Within one-shot HSE06 on r²SCAN+rVV10 orbitals and geometries, a (001) slab in vacuum with 4 cation layers cleaved from bulk θ-Al2O3 (space group C2/m) (orientation given in the axes of a 11.8 × 2.9 × 5.6 Å cell, both faces clean) (remark: not checked against measurements) is found to have an energy of the crystal that it was cut from relative to the bulk α (corundum, R-3c) phase of 45.1 meV per cation.